When the (010) surface of In3AlN2As2 (Cm) (9.1 Å film) is calculated with DFT-r2SCAN, the ionization energy is 4.81 eV. We ran DFT-r2SCAN on the (010) surface plane of bismuth indium sulfide (Bi<sub>3</sub>InS<sub>6</sub>) (P2<sub>1</sub>/m) (6.0 Å slab) and found that its ionization energy is 5.83 eV. When a two-dimensional crystal of ordered W<sub>0.2</sub>Mo<sub>0.8</sub>S<sub>2</sub> (Cm) (number of layers: 2) is calculated with rVV10 (remark: doubtful), the ionization energy is 5.60 eV. We ran DFT-r2SCAN on the ordered BaSe<sub>0.5</sub>Te<sub>0.5</sub>(110) surface (P4/mmm) (10.1 Å slab) and found that its ionization energy is 4.48 eV. We ran HISS on a neutral P-on-S antisite in a sheet of Ag2CdP2S6 (33-atom cell) (remark: doubtful) and found that its ionization energy is 6.59 eV. We ran DFT-HSE06 on the OII-HfO<sub>2</sub>(010) surface (6.6 Å slab) and found that its ionization energy is 8.97 eV. When the ordered Mg<sub>0.5</sub>Hg<sub>0.5</sub>S(100) surface (Pna2<sub>1</sub>) (10.6 Å slab) is calculated with TASK, the ionization energy is 6.30 eV. When the As1 Ba1 F1(010) surface (C2/m) (6.7 Å slab) is calculated with vdW-DF3-opt1, the ionization energy is 2.81 eV. We ran DFT-r2SCAN on the ordered SnS<sub>0.2</sub>Te<sub>0.8</sub>(11-20) surface (R-3m) (4.4 Å slab) and found that its ionization energy is 4.75 eV. When the beta1-K2UF6 (10-10) surface (thickness t = 22.7 Å) is calculated with DFT-r2SCAN, the ionization energy is 3.80 eV. We ran DFT-PBEsol on the ordered Si<sub>0.5</sub>Ge<sub>0.5</sub>(110) surface (Fmmm) (H-terminated 12.7 Å slab) and found that its ionization energy is 4.40 eV. When the (010) surface plane of vanadium selenide (V<sub>2</sub>Se<sub>3</sub>) (Cm) (10.3 Å slab) is calculated with DFT-r2SCAN (remark: doubtful), the ionization energy is 5.17 eV.